First-principles data

(100) tetragonal Ag2NiSn surface [P4/nmm, No. 129], 6.3 Å film by DFT (r2SCAN) → average distance from each atom to its closest neighbor 2.651 Å, film thickness (nucleus to nucleus) 4.513 Å, shortest interatomic distance 2.518 Å
orthorhombic Li2GeO3 (lithium metagermanate) [Cmc21, No. 36], (110) slab, 14.3 Å film by DFT (PBEsol) → average distance from each atom to its closest neighbor 1.792 Å, film thickness (nucleus to nucleus) 14.17 Å, shortest interatomic distance 1.688 Å
Ta2NbTe6 [C2/m], (010) surface, 5.4 Å film by DFT (PBEsol) → average distance from each atom to its closest neighbor 2.672 Å, film thickness (nucleus to nucleus) 4.241 Å, shortest interatomic distance 2.558 Å
ZnSiN2 [R3m], (11-20) surface, 7.7 Å film by DFT (PBE) → average distance from each atom to its closest neighbor 1.771 Å, film thickness (nucleus to nucleus) 6.913 Å, shortest interatomic distance 1.643 Å